Crystal  Space group  Method  VRH Poisson's ratio  Longitudinal wave velocity of the polycrystalline aggregate [km/s]  vt (polycrystal) [km/s]  Debye temperature derived from elastic moduli [K]
NiCoFe3  Cmcm, orthorhombic  r2SCAN  0.312  6.024  3.148  465.9
InMo3  Pm-3n, cubic  r2SCAN  0.306  5.935  3.138  409.8
AlPd  R-3m, rhombohedral  PET-OMAD-S (machine-learned potential)  0.344  5.343  2.605  360.8
VAu3Te4  P-43m, cubic  vdW-DF  0.343  2.429  1.188  123.8
GaSrBaGe  Amm2, orthorhombic  PBEsol  0.233  3.436  2.027  212.4
VWIr2  Cmmm  PBEsol  0.282  5.543  3.054  418.9
NbTlBa2O6  Fm-3m, cubic  PBEsol  0.307  5.473  2.888  391.7
half-Heusler RhScTe  -  r2SCAN  0.310  5.074  2.660  322.8